According to DFT (LDA), Na₃HF₂ (Immm) (+0.8% uniaxial strain along [001]) has a computed minimum direct band gap of 5.265 eV.

At the hybrid DFT (HSE06) level, delafossite ScCuO2 (R-3m) (+1.5% biaxial strain in the (11-20) plane, other dimensions held) shows a mean nearest-neighbor separation of 1.927 Å, a shortest bond length from O to its first coordination sphere of 1.858 Å and a maximum first-shell bond length around oxygen of 1.858 Å.

At the hybrid DFT (HSE06) level, BaSrAgZn intermetallic (R3m) shows a V/N of 39.2 A^3/atom.

At the DFT (r2SCAN) level, Cd₄ZnSSe₄ (Imm2) (remark: doubtful) shows a mean electronic dielectric constant ε∞ of 6.357 and a direction-averaged n(0) of 2.521.

According to HSE12s, Al₃GaN₂P₂ (P3m1) (+3% biaxial strain in the (0001) plane) has a computed energy gap of 0.33 eV.

At the GAM level, In2Al5P7 (R3m) shows a V/N of 22.0 A^3/atom.

According to hybrid DFT (HSE06), Gd₃AlO (gadolinium aluminum oxide) (P4̄m2) has a formation enthalpy of -1.33 eV atom⁻¹.

According to HSE06+D3, BFCl₂ (Cmcm) (at 1.5 GPa) has a V/N of 20.3 A^3/atom.

At the sX-LDA level, CaP3 (C2/m) (on the lattice of BaP3) shows a computed minimum direct band gap of 1.245 eV.

According to DFT-PBEsol, Cs2KMoF6 (Fm-3m) has a V/N of 19.2 A^3/atom.

At the PET-OMat-S (machine-learned potential) level, In3AlN3P (Cm) (remark: without LO-TO splitting) shows a top zone-centre optical mode of 616 cm^-1.

At the hybrid DFT (HSE06) level, Mn₂Ge (manganese germanide) (P6₃/mmc) (+1% biaxial strain in the (0001) plane) shows an electronic density of states near the Fermi level (within about 0.2 eV) of 0.609 states/eV per atom, a spin polarization near the Fermi level of -49.27 % and a maximum spin magnetic moment on a single atom of 4.282 μ_B.